- formation of [WO3F(OH)]²⁻ from [WO4]²⁻ and HF in aqueous solution: PBE0-D3(BJ)/SMD//B3LYP-D4 with no outer waters (remark: not checked against measurements, and ωB97M-V/SMD's mean absolute error on binding constants is 8.1 log units) decimal logarithm of the equilibrium constant K at 25 °C 3.6
- the aqueous equilibrium [SiO2(OH)2]²⁻ + C2H5NO2 + H2O ⇌ [Si(C2H4NO2)(OH)5]²⁻, ligand, in any protonation state: glycinate: ωB97M-V/SMD//B3LYP-D4 with 12 explicit outer waters plus a DLPNO-CCSD(T) correction found without them (remark: not checked against measurements, and ωB97M-V/SMD's mean absolute error on binding constants is 1.8 log units) decimal logarithm of the equilibrium constant K at 25 °C -9.1
- aqueous complex formation ([Zr(OH)2(H2O)6]^2+ + C2H2O4 = [Zr(C2O4)(H2O)6]^2+ + 2 H2O), ligand, in any protonation state: oxalate: LC-ωPBE-D3(BJ)/SMD//B3LYP-D4 with no outer waters (remark: not checked against measurements, and ωB97M-V/SMD's mean absolute error on binding constants is 8.1 log units) decimal logarithm of the equilibrium constant K at 25 °C 11.8
- aqueous equilibrium [Hf(OH)2(H2O)6]²⁺ + HSO4⁻ + H⁺ ⇌ [Hf(SO4)(H2O)7]²⁺ + H2O, ligand, in any protonation state: sulfate: PBE0-D3(BJ)/SMD//B3LYP-D4 with 12 explicit outer waters (remark: not checked against measurements, and ωB97M-V/SMD's mean absolute error on binding constants is 1.8 log units) decimal logarithm of the equilibrium constant K at 25 °C 8.1
- formation of [CrO3F]⁻ and H2O from [CrO3(OH)]⁻ and HF in aqueous media: DLPNO-CCSD(T)/CBS//B3LYP-D4 plus ωB97M-V/SMD solvation with no outer waters (remark: not checked against measurements, and ωB97M-V/SMD's mean absolute error on binding constants is 8.1 log units; a large T1 diagnostic) decimal logarithm of the equilibrium constant K at 25 °C 5.4
- the aqueous equilibrium [Si(OH)4] + C2H5NO2 ⇌ [Si(C2H4NO2)(OH)3] + H2O, ligand, in any protonation state: glycinate: ωB97M-V/SMD//B3LYP-D4 with 12 explicit outer waters (remark: not checked against measurements, and ωB97M-V/SMD's mean absolute error on binding constants is 1.8 log units) decimal logarithm of the equilibrium constant K at 25 °C -7.5, standard Gibbs free energy of reaction at 25 °C 42.8 kJ/mol
- the aqueous equilibrium [MoO3(H2SiO4)]²⁻ + H4SiO4 + H2O ⇌ [MoO3(H3SiO4)2(H2O)]²⁻, ligand, in any protonation state: silicate: r2SCAN-D4/SMD//B3LYP-D4 with no outer waters (remark: not checked against measurements, and ωB97M-V/SMD's mean absolute error on binding constants is 8.1 log units) decimal logarithm of the equilibrium constant K at 25 °C -0.2
- the aqueous equilibrium [Zr(OH)4(H2O)2] + NCS⁻ + H⁺ ⇌ [Zr(NCS)(OH)3(H2O)2] + H2O, ligand, in any protonation state: thiocyanate: PBE0-D3(BJ)/SMD//B3LYP-D4 with 12 explicit outer waters (remark: not checked against measurements, and ωB97M-V/SMD's mean absolute error on binding constants is 1.8 log units) decimal logarithm of the equilibrium constant K at 25 °C 4.7